Simulation summary

[r2SCAN+rVV10] HgKS in C2/m (remark: doubtful: it includes the strain energy of another functional's geometry): enthalpy of formation = -0.81 eV atom⁻¹
[LDA] BiInSc4N2 in P-6m2, neutral bismuth vacancy, vs. pure elements, 32 atoms/cell (remark: doubtful: it includes the strain energy of another functional's geometry): defect formation enthalpy ΔHf = 1.43 eV
[MACE-MPA-0 (machine-learned potential)] ZnRbP in P-6m2 (remark: without LO-TO splitting): highest-frequency Γ mode without LO–TO splitting = 271 cm⁻¹
[HSE06] ThCaRb2Se4 in P2/m: calculated widest DOS gap near the Fermi level EF = 2.793 eV, calculated HOMO-LUMO gap = 2.793 eV
[WC] Sn2Mg8Se5STe4 in Pm (remark: doubtful: it includes the strain energy of another functional's geometry): formation energy referenced to the R3m phases of Mg4SnS3Te2 and Mg4SnSe3Te2 = 1.199 meV per atom
[PBEsol] Ga3AlAs4 in P3m1, (11-20) surface, 8.0 Å film: electron affinity (EA) = 3.92 eV
[r2SCAN] Al3CuZr3Si2 in P31m, neutral silicon-on-aluminum antisite defect, vs. pure elements, 54 atoms/cell: defect formation enthalpy ΔHf = 0.69 eV
[PBEsol] ZnCu2Au, (110)-oriented film, ~9 Å slab cut parallel to {101} of the tetragonal parent structure, with Hg occupying the outermost Au sites: mean nearest-neighbor separation = 2.576 Å, thickness excluding van der Waals radii = 7.259 Å, substituent–host NN distance in the slab = 2.701 Å
[optB88-vdW] Y8CP3Se3 in R-3m: density of states within about 0.4 eV of the Fermi energy = 0.486 states/eV per atom
[r2SCAN] Ca4MgIn3 in R-3m: bulk modulus B0 = 35 GPa
[r2SCAN] Pt2CoW in I4/mmm: net magnetic moment μ = 0.34 μ_B/atom
[PBEsol] NbMo3 in Fm-3m: bulk modulus B0 = 256 GPa
[HSE06] Sb4Te3 in R-3m, Be substituting for Sb (6-fold site), 1 in 16: ΔE_sub = -0.06 eV
[LDA] LiH3NI in P21, neutral H vacancy (site 3 of 3), 24-atom cell, from the pure elements (remark: doubtful: it includes the strain energy of another functional's geometry): defect formation enthalpy ΔHf = 3.08 eV
[MACE-MPA-0 (machine-learned potential)] Ga2Ni4La2Ca in C2/m: atomic volume = 19.7 A^3/atom
[PBEsol] W8Ta2Ti in C2/m: density of states within about 0.4 eV of the Fermi energy = 0.533 states/eV per atom, VRH shear modulus G = 113.1 GPa, VRH-averaged elastic modulus E = 298.8 GPa, polycrystalline Poisson's ratio ν (Hill average) = 0.321, aggregate compressional wave velocity VP = 4.905 km/s, polycrystalline transverse sound velocity = 2.518 km/s
[HLE17] GaCuPdHf in F-43m: calculated energy gap = 0.00 eV
[HLE17] Al4PAsSb2 in P3m1: calculated widest DOS gap near the Fermi level EF = 0.940 eV, calculated HOMO-LUMO gap = 0.940 eV
[r2SCAN+SOC] LaCuO3 in R-3c, Na substituting for La, 1 in 8 (remark: doubtful: it includes the strain energy of another functional's geometry): ΔE_sub = 7.50 eV
[HSE06] CuZnTe2 in P3m1, (11-20) surface, 4.1 Å film: work function Φ = 5.73 eV
[r2SCAN+D3(BJ)] Hf2Ge3SiN8 in Cm, indium-on-germanium substitution (3-fold site), 1 of 6 replaced: total spin moment ms of the cell = 0.935 μB, maximum spin magnetic moment on a single atom = 0.129 μB
[r2SCAN] AlCo2Si2 in P-3m1, copper-on-aluminum substitution, 1 of 6 replaced: unit cell dimension a = 3.887 Å, unit cell dimension c = 4.584 Å, mean dopant-site bond length (CN = 6) = 2.359 Å, ΔV_atom/V_atom = -0.328 %
[HSE06] (100) LaSrGe4 surface in I-4m2, film thickness 4.5 Å: density of states within about 0.2 eV of the Fermi energy = 0.462 states/eV per atom
[optB88-vdW] RhIrLaO6 in P312 (remark: not the ground state): net magnetic moment μ = 0.24 μ_B/atom